First-principles data

With HSE06 hybrid DFT, we obtain for a substitutional F impurity at the O site adjacent to interstitial H (F_O–H_i) in monoclinic zirconium oxide (charge +1, spin 1/2, on the O site with 3 Zr at a mean 2.09 Å, about C1 symmetry, nucleus: H with 1 O at 0.97 Å and 1 Zr at 2.48 Å, part of the defect, 2.58 Å from the atom with the most spin) (remark: this charge is never the stable one) a weakest principal component of the ¹H hyperfine interaction of 23.5 MHz, an intermediate-magnitude principal value of the ¹H hyperfine tensor of 23.9 MHz and a largest-magnitude principal value of the ¹H hyperfine tensor of 30.7 MHz.
Calculations on the reaction Si-C + H2 → Si-H + H-C of one molecule with one Si-C bond in amorphous SiBCN with 8% H (modelled as Si28B24N54C8H10) (at one 1.96 Å bond picked as typical, with the attacked Si bonded to 3 N and 1 C, and the leaving C to 1 B and 3 Si at angles of 80°, 108° and 134° to the bond) with PBE0-D3(BJ) on r2SCAN+rVV10 geometries (remark: barely checked against measurements; the glass is a bond-switching model; other bonds change too; this glass's gap and easiest reactions may be those of defects; probably about 0.2 eV too low, to judge by coupled cluster on molecules) yield a transition state energy E_TS (referenced to the free gas and pristine glass) of 2.55 eV and an activation energy E_a from the lowest-energy pre-reaction state at the bond of 0.15 eV.